{"compound": "ordered Cd₀.₂Zn₀.₈S₀.₄Se₀.₆(112̄0) surface", "space_group": "R3m, no. 160", "system": "thickness t = 4.0 Å", "method": "PET-OMat-S (machine-learned potential)", "surface formation energy [J/m²]": 0.24}
{"compound": "Ge-III", "method": "DFT-HSE06", "calculated direct gap Eg,dir [eV]": 0.979}
{"compound": "PdBa₂Se(112̄0) surface", "space_group": "R3̄m, no. 166", "system": "thickness t = 4.6 Å", "method": "DFT-HSE06", "average nearest-neighbor distance [Å]": 3.021, "geometric slab thickness excluding atomic radii [Å]": 2.110, "shortest interatomic distance [Å]": 2.999}
{"compound": "CuHgInTe3", "space_group": "Cm", "method": "HISS", "calculated direct gap Eg,dir [eV]": 0.839}
{"compound": "ordered In₀.₂₅Al₀.₇₅P₀.₅Sb₀.₅", "space_group": "R3m, no. 160", "method": "vdW-DF2", "remark": "doubtful: it includes the strain energy of another functional's geometry", "formation energy [eV atom⁻¹]": -0.38}
{"compound": "TaW2Sn", "space_group": "Ama2", "method": "DFT-HSE06", "calculated band gap [eV]": 0.00}
{"compound": "Au₃Co₂Ti₃(101̄0) surface", "space_group": "P6̄2m, no. 189", "system": "thickness t = 5.9 Å", "method": "vdW-DF3-opt2", "calculated band gap [eV]": 0.00}
{"compound": "Au₅PdCa₆", "space_group": "C2/m, no. 12", "system": "Ba_Ca (next to 6 Au and 2 Pd), substituted fraction x = 1/18", "method": "DFT-r2SCAN", "unit cell dimension a [Å]": 5.096, "cell parameter along the b axis [Å]": 15.34, "lattice parameter c [Å]": 7.234, "avg. dopant–NN distance (8 neighbors) [Å]": 3.280, "volume change per atom [%]": 1.850}